First-principles data

Calculations on neutral molybdenum on the vanadium site (Mo_V) in V3Mo4 (space group R-3, No. 148) (calculated in a cell of 28 atoms) with GGA-PBEsol yield an electronic DOS in a window of about ±0.4 eV centered on the Fermi energy of 0.667 states/eV per atom.
With r2SCAN+SOC, we obtain for neutral boron in an interstitial position (B_i) in Ba3Zn4Ge2 (space group C2/m, No. 12) (27-site supercell, all Δμ = 0 relative to the elemental phases) (remark: doubtful: it includes the strain energy of another functional's geometry) a formation enthalpy of 1.86 eV.
Calculations on the (11-20) surface of Ti2V2CN3 (space group R-3m) (4.4 Å film) with DFT-LDA yield a calculated VBM–CBM gap of 0.00 eV.
Calculations on a neutral Se vacancy (site 4 of 6) in Cd5ZnSe6 (space group P1) (24-atom cell) with HSE yield a mean outward relaxation of the nearest neighbours around the defect of -0.185 Å and a maximum change in position of a host atom of 0.773 Å.